transition-state theory on optB88-vdW//r2SCAN+rVV10 gives the reaction Mo(NMe2)4 → C8H23MoN4* + H* (by C-H scission; Mo(NMe2)4 = tetrakis(dimethylamido)molybdenum) at a full inhibitor layer of acetylacetone (enol) (bound by Hacac → C5H7O2* + ½ H2; 2.7 per nm²), less one molecule per cell, on W (110), bare (surface cell area 1.48 nm², p = 10 Pa) (remark: not checked against measurements; an unconfirmed saddle; with estimated vibrations) a log10(k_rev/s⁻¹) at 250 °C of 2.4 and a decadic logarithm of the reaction probability per incident molecule at 250 °C of -4.8. transition-state theory on rev-vdW-DF2//r2SCAN+rVV10 predicts that the reaction Hf(MeCp)2Me(OMe) → C14H19HfO* + H* (by C-H scission; Hf(MeCp)2Me(OMe) = methoxo(methyl)bis(methylcyclopentadienyl)hafnium) at a full inhibitor layer of 3-hexyne (bound by hexyne → C6H9* + ½ H2; 3.2 per nm²) on Ru (0001), bare (surface cell area 1.57 nm², p = 10 Pa) (remark: not checked against measurements; a product has no bond to the surface, and might desorb; with estimated vibrations) has a log10(k_rev/s⁻¹) at 250 °C of 4.4.